Calculated properties

[ωB97M-V/C-PCM//B3LYP-D4] the aqueous cleavage of the Si-N bond of SiF3-NHSi(CH3)3 (a cluster model of SiCN) by HF, 3 further explicit waters, etchant at 1 mol/L, associative path (remark: this method missed its lab check; the change with temperature is unreliable; ωB97M-V's Si-N barriers are far below those from measured etch rates): per-bond log10 TST rate (rate in s⁻¹) for 1 M etchant at T = 80 °C = 1.5
[PBE0-D3(BJ)/SMD//B3LYP-D4] reaction in which H₂O₂ in water oxidizes the aluminum–phosphorus bond of the AlP model cluster AlCl₂(H₂O)-PH₂, 3 further explicit waters, etchant at 1 mol/L, multistep oxidation (remark: this method missed its lab check; the change with temperature is unreliable; the metal has fewer neighbors than in many solids, so may react far more easily than its film; the metal may hold too few waters; ωB97M-V's barriers on metals are below measured ones): per-bond log10 TST rate (rate in s⁻¹) for 1 M etchant at T = 80 °C = 2.5
[PBE0-D3(BJ)/SMD//B3LYP-D4] Si-H cleavage, SiH₂(GeH₃)-H cluster for SiGe, F⁻ with NH₄⁺, aqueous, 3 further explicit waters, etchant at 1 mol/L, its parts already together, associative path (remark: this method missed its lab check; the change with temperature is unreliable): per-bond log10 TST rate (rate in s⁻¹) for 1 M preassociated etchant at T = 80 °C = -1.7
[LC-ωPBE-D3(BJ)/SMD//B3LYP-D4] rupture of the Si–O bond of the HSQ model compound SiH(OSiH₃)₂–OSiH₃ by the HF₂⁻ anion in aqueous media, 3 further explicit waters, etchant at 1 mol/L, associative path (remark: this method missed its lab check; the change with temperature is unreliable): per-bond log10 TST rate (rate in s⁻¹) for 1 M etchant at T = 80 °C = 3.0
[r2SCAN-D4/SMD//B3LYP-D4] wet-etch step in which H₃PO₄ in water breaks the Si-O bond of the SiO₂ cluster model Si(OH)₃-OSi(OSiH₃)₃, 3 further explicit waters, etchant at 1 mol/L, associative path (remark: this method missed its lab check; the change with temperature is unreliable): per-bond log10 TST rate (rate in s⁻¹) for 1 M etchant at T = 80 °C = 1.2, per-bond log10 TST rate (rate in s⁻¹) for 1 M etchant at T = 160 °C = 1.3
[r2SCAN-D4/SMD//B3LYP-D4] cleavage of the Si–O bond in Si(OH)₃-OH by aqueous H₃PO₄, 4 further explicit waters, etchant at 1 mol/L, associative path (remark: this method missed its lab check; the change with temperature is unreliable): per-bond log10 TST rate (rate in s⁻¹) for 1 M etchant at T = 80 °C = 2.5, per-bond log10 TST rate (rate in s⁻¹) for 1 M etchant at T = 160 °C = 2.5
[PBE0-D3(BJ)/SMD//B3LYP-D4] breaking of the silicon-silicon bond in SiH(SiH₃)(OH)-SiH₃ (a molecular model of silicon) by the NH₂O⁻ ion in water, 3 further explicit waters, etchant at 1 mol/L, associative path (remark: this method missed its lab check; the change with temperature is unreliable): per-bond log10 TST rate (rate in s⁻¹) for 1 M etchant at T = 80 °C = 6.6
[LC-ωPBE-D3(BJ)/SMD//B3LYP-D4] the aqueous cleavage of the Si-N bond of Si(OSiH3)(NH2)2-NHSiH3 (a cluster model of silicon oxynitride) by HF with HCl, 3 further explicit waters, etchant at 1 mol/L, its parts already together, associative path (remark: this method missed its lab check; the change with temperature is unreliable; probably overstates the barrier, as another protonated group would leave first; ωB97M-V's Si-N barriers are far below those from measured etch rates): per-bond log10 TST rate (rate in s⁻¹) for 1 M preassociated etchant at T = 80 °C = 7.5
[LC-ωPBE-D3(BJ)/SMD//B3LYP-D4] HO₂⁻-mediated oxidation of the Si-Si bond of SiF₃-Si(SiH₃)(GeH₃)₂ (cluster model for SiGe) in water, 3 further explicit waters, etchant at 1 mol/L, multistep oxidation (remark: this method missed its lab check; the change with temperature is unreliable): per-bond log10 TST rate (rate in s⁻¹) for 1 M etchant at T = 80 °C = 4.2
[ωB97M-V/C-PCM//B3LYP-D4] the aqueous cleavage of the Si-Si bond of SiF3-SiH2SiH3 (a cluster model of silicon) by HF2⁻, 3 further explicit waters, etchant at 1 mol/L, associative path (remark: this method missed its lab check; the change with temperature is unreliable): per-bond log10 TST rate (rate in s⁻¹) for 1 M etchant at T = 80 °C = 4.0
[ωB97M-V/C-PCM//B3LYP-D4] the aqueous cleavage of the Ge-O bond of Ge(OH)3-OH by H2O2 (keeping its O-O bond), 3 further explicit waters, etchant at 1 mol/L, associative path (remark: this method missed its lab check; the change with temperature is unreliable): per-bond log10 TST rate (rate in s⁻¹) for 1 M etchant at T = 80 °C = 3.4
[r2SCAN-D4/SMD//B3LYP-D4] the aqueous cleavage of the Si-C bond of Si(OH)-CH2 at a corner of the cage Si4(CH2)6, whose other corners bear H (a cluster model of SiC) by OH⁻, 3 further explicit waters, etchant at 1 mol/L, associative path (remark: this method missed its lab check; the change with temperature is unreliable): per-bond log10 TST rate (rate in s⁻¹) for 1 M etchant at T = 80 °C = -7.3
[LC-ωPBE-D3(BJ)/SMD//B3LYP-D4] breaking of the Si-N bond in a cluster model of SiCN, SiF₃-NHCH₃, on reaction with OH⁻ in the aqueous phase, 3 further explicit waters, etchant at 1 mol/L, associative path (remark: this method missed its lab check; the change with temperature is unreliable; ωB97M-V's Si-N barriers are far below those from measured etch rates): per-bond log10 TST rate (rate in s⁻¹) for 1 M etchant at T = 80 °C = 4.6
[ωB97M-V/C-PCM//B3LYP-D4] aqueous cleavage of the Si-Ge bond of SiH2-Ge on an edge of a ten-atom cage cut from silicon and capped with H, as on a (100) face, with Si elsewhere (a cluster model of SiGe) by F⁻, 3 further explicit waters, etchant at 1 mol/L, associative path (remark: this method missed its lab check; the change with temperature is unreliable; ωB97M-V's barriers for Ge and SiGe are far above those from measured etch rates): per-bond log10 TST rate (rate in s⁻¹) for 1 M etchant at T = 80 °C = -0.3
[LC-ωPBE-D3(BJ)/SMD//B3LYP-D4] Si(OH)₃-CF₃ cluster (modelling a low-k film, as deposited or after a plasma) undergoing Si-C bond cleavage by HF in water, 3 further explicit waters, etchant at 1 mol/L, associative path (remark: this method missed its lab check; the change with temperature is unreliable): per-bond log10 TST rate (rate in s⁻¹) for 1 M etchant at T = 80 °C = -2.3
[r2SCAN-D4/SMD//B3LYP-D4] the aqueous cleavage of the Si-N bond of Si(NHSiH3)3-NH2 (a cluster model of silicon nitride) by H3PO4 with H3O⁺, 3 further explicit waters, etchant at 1 mol/L, its parts already together, associative path (remark: this method missed its lab check; the change with temperature is unreliable; ωB97M-V's Si-N barriers are far below those from measured etch rates): per-bond log10 TST rate (rate in s⁻¹) for 1 M preassociated etchant at T = 160 °C = 9.4
[DLPNO-CCSD(T)/CBS//B3LYP-D4 plus ωB97M-V/SMD solvation] Si-H bond cleavage in SiH₂(GeH₃)-H, a SiGe cluster model, by aqueous HF with H₃O⁺, 3 further explicit waters, etchant at 1 mol/L, its parts already together, direct path with no adduct (remark: this method missed its lab check; the change with temperature is unreliable): per-bond log10 TST rate (rate in s⁻¹) for 1 M preassociated etchant at T = 80 °C = -4.5
[PBE0-D3(BJ)/SMD//B3LYP-D4] Si(OH)₃-GeH₃ + OH⁻ + N(CH₃)₄⁺ reaction (aqueous, Si-Ge cleavage, SiGe cluster model), 3 further explicit waters, etchant at 1 mol/L, its parts already together, associative path (remark: this method missed its lab check; the change with temperature is unreliable; ωB97M-V's barriers for Ge and SiGe are far above those from measured etch rates): per-bond log10 TST rate (rate in s⁻¹) for 1 M preassociated etchant at T = 80 °C = 3.3
[ωB97M-V/C-PCM//B3LYP-D4] the aqueous oxidation of the Si-Si bond of SiH-Si at a corner of a ten-atom cage cut from silicon and capped with H, as on a (111) face (a cluster model of silicon) by H2O2 with F⁻, 3 further explicit waters, etchant at 1 mol/L, its parts already together, multistep oxidation (remark: this method missed its lab check; the change with temperature is unreliable): per-bond log10 TST rate (rate in s⁻¹) for 1 M preassociated etchant at T = 80 °C = -3.5
[LC-ωPBE-D3(BJ)/SMD//B3LYP-D4] aqueous cleavage of the Hf-O bond of Hf(OH)3-OY(OH)2(H2O) (a cluster model of doped or mixed HfO2) by acid hydrolysis with H3O⁺, 3 further explicit waters, etchant at 1 mol/L, hydrolysis (remark: this method missed its lab check; the change with temperature is unreliable; the metal has fewer neighbors than in many solids, so may react far more easily than its film; the metal may hold too few waters; ωB97M-V's barriers on metals are below measured ones; forms with a further bridge, which can be much lower, were left out): per-bond log10 TST rate (rate in s⁻¹) for 1 M etchant at T = 80 °C = 5.7, per-bond log10 TST rate (rate in s⁻¹) for 1 M etchant at T = 160 °C = 7.1
[ωB97M-V/C-PCM//B3LYP-D4] cleavage of the Si–Si bond in the Si cluster model Si(SiH₃)(OH)₂-SiH₃ by HF in water, 2 further explicit waters, etchant at 1 mol/L, associative path (remark: this method missed its lab check; the change with temperature is unreliable): per-bond log10 TST rate (rate in s⁻¹) for 1 M etchant at T = 80 °C = -2.3
[r2SCAN-D4/SMD//B3LYP-D4] the aqueous cleavage of the Sn-O bond of Sn(OH)F2-OSn(OH)3 (a cluster model of SnO2) by OH⁻, 3 further explicit waters, etchant at 1 mol/L, hydrolysis (remark: this method missed its lab check; the change with temperature is unreliable; the metal has fewer neighbors than in many solids, so may react far more easily than its film; the metal may hold too few waters; ωB97M-V's barriers on metals are below measured ones; forms with a further bridge, which can be much lower, were left out): per-bond log10 TST rate (rate in s⁻¹) for 1 M etchant at T = 80 °C = 4.4
[PBE0-D3(BJ)/SMD//B3LYP-D4] aqueous cleavage of the Ge-H bond of GeH3-H by F⁻ with NH4⁺, 3 further explicit waters, etchant at 1 mol/L, its parts already together, direct path with no adduct (remark: this method missed its lab check; the change with temperature is unreliable; ωB97M-V's barriers for Ge and SiGe are far above those from measured etch rates): per-bond log10 TST rate (rate in s⁻¹) for 1 M preassociated etchant at T = 80 °C = -9.1
[LC-ωPBE-D3(BJ)/SMD//B3LYP-D4] reaction of the F⁻ anion with the silicon nitride model compound SiF₃-NHSiH₃ to break the Si–N bond under aqueous conditions, 4 further explicit waters, etchant at 1 mol/L, associative path (remark: this method missed its lab check; the change with temperature is unreliable; ωB97M-V's Si-N barriers are far below those from measured etch rates): per-bond log10 TST rate (rate in s⁻¹) for 1 M etchant at T = 80 °C = 6.8
[LC-ωPBE-D3(BJ)/SMD//B3LYP-D4] aqueous acid attack by H₃O⁺ on cluster-modeled low-k organosilicate (Si(CH₃)₂(OH)-OH) with hydrolytic Si-O bond rupture, 3 further explicit waters, etchant at 1 mol/L, associative path (remark: this method missed its lab check; the change with temperature is unreliable; probably too high, as the hydronium must stay beside the bond): per-bond log10 TST rate (rate in s⁻¹) for 1 M etchant at T = 80 °C = -0.6, per-bond log10 TST rate (rate in s⁻¹) for 1 M etchant at T = 160 °C = 0.1
[LC-ωPBE-D3(BJ)/SMD//B3LYP-D4] wet-etch step in which HF in water breaks the Si-O bond of the SiGe cluster model Si(GeH₃)₃-OH, 3 further explicit waters, etchant at 1 mol/L, associative path (remark: this method missed its lab check; the change with temperature is unreliable): per-bond log10 TST rate (rate in s⁻¹) for 1 M etchant at T = 80 °C = 1.5
[LC-ωPBE-D3(BJ)/SMD//B3LYP-D4] Zr–N bond scission in Zr(OH)₃-NHZr(OH)₃ (oxidized Zr nitride surface cluster) by aqueous H₂O₂ with retention of the O–O bond, 3 further explicit waters, etchant at 1 mol/L, a path on which the metal first binds the new group (remark: this method missed its lab check; the change with temperature is unreliable; the metal has fewer neighbors than in many solids, so may react far more easily than its film; the metal may hold too few waters; ωB97M-V's barriers on metals are below measured ones; forms with a further bridge, which can be much lower, were left out): per-bond log10 TST rate (rate in s⁻¹) for 1 M etchant at T = 80 °C = 3.7
[ωB97M-V/C-PCM//B3LYP-D4] Ga–N bond cleavage by aqueous H₃PO₄ in [Ga(OH)₃–NH₂]⁻ (a cluster model of GaN in alkaline solution), 3 further explicit waters, etchant at 1 mol/L, a path on which the metal first binds the new group (remark: this method missed its lab check; the change with temperature is unreliable; the metal has fewer neighbors than in many solids, so may react far more easily than its film; the metal may hold too few waters; ωB97M-V's barriers on metals are below measured ones): per-bond log10 TST rate (rate in s⁻¹) for 1 M etchant at T = 80 °C = 10.3, per-bond log10 TST rate (rate in s⁻¹) for 1 M etchant at T = 160 °C = 10.9
[LC-ωPBE-D3(BJ)/SMD//B3LYP-D4] Si–O bond-breaking reaction of H₃PO₄ with the hafnium silicate cluster Si(OH)₃-OHf(OH)₃ in water, 3 further explicit waters, etchant at 1 mol/L, associative path (remark: this method missed its lab check; the change with temperature is unreliable; the metal has fewer neighbors than in many solids, so may react far more easily than its film; the metal may hold too few waters; forms with a further bridge, which can be much lower, were left out): per-bond log10 TST rate (rate in s⁻¹) for 1 M etchant at T = 80 °C = 1.6, per-bond log10 TST rate (rate in s⁻¹) for 1 M etchant at T = 160 °C = 3.6
[ωB97M-V/C-PCM//B3LYP-D4] attack by H₂O₂, with retention of its O–O bond, that ruptures the Sn–O bond of a SnF₃-OSn(OH)₃ cluster representing SnO₂ in aqueous medium, 3 further explicit waters, etchant at 1 mol/L, a path on which the metal first binds the new group (remark: this method missed its lab check; the change with temperature is unreliable; the metal has fewer neighbors than in many solids, so may react far more easily than its film; the metal may hold too few waters; ωB97M-V's barriers on metals are below measured ones; forms with a further bridge, which can be much lower, were left out): per-bond log10 TST rate (rate in s⁻¹) for 1 M etchant at T = 80 °C = 3.3
[LC-ωPBE-D3(BJ)/SMD//B3LYP-D4] aqueous wet-etch step in which NH₃ breaks the Si-Cl bond of Si(SiH₃)₃-Cl (a cluster model for silicon previously etched with a halogen), 3 further explicit waters, etchant at 1 mol/L, associative path (remark: this method missed its lab check; the change with temperature is unreliable; rough, as its top isn't a saddle): per-bond log10 TST rate (rate in s⁻¹) for 1 M etchant at T = 80 °C = 5.2
[LC-ωPBE-D3(BJ)/SMD//B3LYP-D4] wet-etch step in which HF in water breaks the Ge-Si bond of the SiGe cluster model GeH₂(SiH₃)-SiH₃, 2 further explicit waters, etchant at 1 mol/L, direct path with no adduct (remark: this method missed its lab check; the change with temperature is unreliable; ωB97M-V's barriers for Ge and SiGe are far above those from measured etch rates): per-bond log10 TST rate (rate in s⁻¹) for 1 M etchant at T = 80 °C = -17.9